{"formula": "InGaNAs", "sg": "R3m", "case": "C substituting for N, 14.3% C", "xc": "DFT (PBE)", "D(E) averaged from about 0.4 eV below to about 0.4 eV above E_F [states/eV per atom]": 0.254}
{"formula": "wurtzite InN", "sg": "P63mc", "case": "(11-20) surface, 9.0 Å film", "experiment": "InN (P63mc): electron affinity 5.8 eV", "xc": "DFT (PBEsol)", "conduction band minimum below the vacuum level [eV]": 5.04}
{"formula": "aluminum gallium phosphide (Al3GaP4)", "sg": "P-43m", "xc": "revPBE", "volume per atom [Å3/atom]": 21.3}
{"formula": "Pb8Se3STe4", "sg": "R-3m", "xc": "DFT (PBEsol)", "volume per atom [Å3/atom]": 30.4}
{"formula": "magnesium cadmium fluoride (MgCdF4)", "sg": "Cmmm", "case": "(100)-oriented surface, 3.5 Å film", "xc": "DFT-LDA", "remark": "doubtful: it includes the strain energy of another functional's geometry", "surface energy [J/m²]": 0.99}
{"formula": "Ta3Ge2Si4", "sg": "C2", "xc": "PET-OMat-S (machine-learned potential)", "volume per atom [Å3/atom]": 15.3}
{"formula": "indium gallium antimonide (InGaSb2)", "sg": "P3m1", "case": "(11-20)-oriented surface, 11.1 Å film", "xc": "DFT (PBE)", "ionisation energy [eV]": 4.49}
{"formula": "magnesium cadmium gallium oxide (MgCdGa4O8)", "sg": "F-43m", "xc": "DFT-LDA", "G_VRH [GPa]": 66.60, "modulus of elasticity (Hill average) [GPa]": 178.3, "highest phonon frequency at q = 0 for the cell used in the calculation [cm⁻¹]": 752.8, "ν (Hill average)": 0.339, "longitudinal wave speed c_L in a polycrystal [km/s]": 6.761, "transverse acoustic velocity v_T in polycrystalline form [km/s]": 3.340}